When Ni3Rh3O8 (P4332) is calculated with r2SCAN meta-GGA (remark: the magnetic order is undecided), the maximum on-site magnetic moment is 1.62 μB, the volume magnetization μ0M is 0.24 T and the abs((N_↑ − N_↓)/(N_↑ + N_↓)) at EF is 100 %.
When hexagonal W5Nb2C4O2N2 (P63/mmc) is calculated with r2SCAN meta-GGA, the calculated density is 12.39 g/cm3, the energy above the convex hull of competing phases is 88 meV atom⁻¹, the cohesive energy is 7.38 eV per atom and the DOS at EF is 0.23 per eV per atom.
We ran HSE06 hybrid DFT on Pb3WN4 (I-43m) and found that its enthalpy of formation is 0.46 eV per atom.
When rhombohedral Bi7Ni6Sc6Y2SrK3Se3 (R3m) is calculated with r2SCAN meta-GGA, the magnetization M is 0.00 μB per atom.
We ran r2SCAN meta-GGA on He in an interstitial position in monoclinic Ta6Hf2YN10 (Pm) and found that its binding energy of an extra helium atom to the host lattice is -0.49 eV, its ΔV_rel(He_i) is 1.5 Å³ and its net cell magnetic moment change ΔM for one added He atom is 0.00 μB.
When rhombohedral InS (R3m) is calculated with r2SCAN+rVV10, the calculated density is 4.63 g/cm3, the energy above the convex hull of competing phases is 14 meV atom⁻¹ and the cohesive energy is 3.55 eV per atom. Experimentally, InS (orthorhombic, Pnnm) has a density of 5.2 g/cm³ (298 K).
When a neutral vacant Te site in hexagonal AgSrBa2AsTe2 (P63/mmc) is calculated with r2SCAN+rVV10, the vacancy-induced change in total magnetic moment is 0.96 μB.
When rhombohedral Ni4Sr3 (R-3m) is calculated with r2SCAN+rVV10, the calculated band gap is 0.00 eV.
We ran r2SCAN+U on triclinic FeNi11Ca4O16 (P1) and found that its magnetization M is 0.00 μB per atom.
When rhombohedral NbSn2LuO6 (R3) is calculated with r2SCAN meta-GGA, the calculated density is 5.57 g/cm3, the energy above the convex hull of competing phases is 142 meV atom⁻¹ and the cohesive energy is 5.91 eV per atom.
When orthorhombic ordered Ga0.5Al0.5N (Pmc21) is calculated with HSE06 with spin-orbit coupling where it matters, at 300 K, the density of states effective mass for electrons mde with the HSE06 hybrid functional is 0.26 m_0.
We ran r2SCAN+rVV10 on cubic MoKO3 (Pm-3m) (remark: the magnetic order is undecided) and found that its magnetization M is 0.03 μB per atom.
We ran r2SCAN meta-GGA on the (211) tetragonal AuWTa2 surface (P42/mmc) (remark: on (211), O next to Ta, H to Au and Ta) and found that its kinetic barrier to dissociation of surface-bound H2O with the r2SCAN meta-GGA is 0.32 eV, its r2SCAN energy of H2O fragments coadsorbed on neighboring sites is -2.19 eV and its r²SCAN transition state energy for dissociative chemisorption of H2O is -0.93 eV.
When triclinic Ni2Ca3GeSi3O15 (P-1) is calculated with r2SCAN meta-GGA, the enthalpy of formation is -2.44 eV per atom.
We ran r2SCAN meta-GGA on hexagonal PbTi4C3 (P63/mmc) and found that its bulk modulus B is 175 GPa.
When Zn3Ga4Al3Ge3N13 (P63) is calculated with r2SCAN meta-GGA, the enthalpy of formation is -0.70 eV per atom.
When Ca2MnGaO5 (Ima2) is calculated with r2SCAN meta-GGA, the bulk modulus B is 140 GPa.
When Ca4H5(NH)(NH2) (Cm) is calculated with r2SCAN meta-GGA, the enthalpy of formation is -0.68 eV per atom.
We ran HSE06 hybrid DFT on orthorhombic TiCdYO4F (Pnma) and found that its enthalpy of formation is -2.96 eV per atom.
When the (010) orthorhombic NaSi2N3 surface (Imm2) is calculated with r2SCAN+rVV10, the specific surface energy is 1.69 J/m2.
We ran r2SCAN+U+rVV10 on the (110) tetragonal Cu2TlO4 surface (I41/a) (remark: may be polar) and found that its specific surface energy is 1.47 J/m2.
When trigonal IrNi8Co3Sb12 (P-31m) is calculated with r2SCAN meta-GGA, the cell volume per atom is 17.2 Å^3/atom.
We ran HSE06 hybrid DFT on orthorhombic SnCaBa2Te4 (Pmc21) and found that its calculated band gap is 1.99 eV.
When LaAlBr6 (P-1) is calculated with r2SCAN meta-GGA, the enthalpy of formation is -1.78 eV per atom.